First-principles data

crystal & case & method & d$_{av}$(Co–N$_{ammine}$) [Å] & average Co–O distance to the coordinated water molecules [Å] & no. of H-bonds donated to outer H₂O & number of H-bonds accepted by the solute from the outer waters \\
\hline
aqueous [Co(NH3)2(H2O)4]²⁺ & octahedral, quartet & B3LYP-D4/C-PCM with 12 explicit outer waters & 2.139 & 2.176 & 10 & 3 \\
[Co(NH$_{3}$)$_{5}$(H$_{2}$O)]³⁺ complex in water & octahedral, singlet & B3LYP-D4/C-PCM with 12 explicit outer waters & 1.966 & 1.977 & 13 & 0.00 \\